Task: estimate the DFT-r2SCAN result for Na2Sb4O11 [#167].
Answer: volume 11.8 Å³ per atom

Q: What does PET-OMat-S (machine-learned potential) give for InGa3AlP5 [#160] (under biaxial strain of +0.75% in the (0001) plane)?
A: The volume is 22.2 Å³ per atom.